Simulation summary

BaPtGaSn₂ in #44; MACE-MPA-0 (machine-learned potential); bulk modulus 54 GPa
Lu2Sc2N2O3 in Cm; DFT-PBEsol; bulk modulus 141 GPa